r2SCAN run on Ca₂Pt₃CuAl₄ (P4̄m2, #115) finished: plasma frequency ω_p = 4.78 eV, root-mean-square Fermi velocity = 6.08 ×10⁵ m/s, ρλ = 13.6 ×10⁻¹⁶ Ω m², smallest intraband plasma frequency = 3.50 eV, maximum Drude plasma frequency = 5.30 eV, resistivity–mean free path product along the best axis = 10.8 ×10⁻¹⁶ Ω m²